## [Cu(C3H10N2)(H2O)]+ (solvent: water), distorted trigonal planar, singlet, ligand bound by 2 amine N; ligand, in any protonation state: 1,3-diaminopropane
ωB97M-V/SMD//B3LYP-D4 with no outer waters results
WBI of the Cu–N bond to the ligand's amino group: 0.17
Cu–O(H2O) WBI: 0.14